Compound	System	Functional	Remark	Si-F distance at the transition state (a bond that the reaction forms) [Å]	N-H distance at the transition state (a bond that the reaction forms) [Å]	Scissile F–H bond length in the transition structure [Å]	Scissile Si–N bond length in the transition structure [Å]	Lower limit of the transition-state imaginary vibrational frequency [1/cm]
Si3N4 (amorphous, surface NH2: 4.3 nm⁻², surface NH: 4.3 nm⁻²)	etch step (*N)2SiF2 + HF(g) → (*N)SiF3 + *NH (HF breaking the Si-N back bond; once the site has reacted with 1 HF), cleavage of the 1.72 Å bond of the Si initially coordinated by F at 1.59 and 1.60 Å and N at 1.72 and 1.73 Å, cell area 1.16 nm²	r²SCAN+rVV10	one patch of a glass that a learned potential made; one site of one small amorphous model; the surface is metastable, as it has a lower form	2.09	1.20	1.23	1.83	650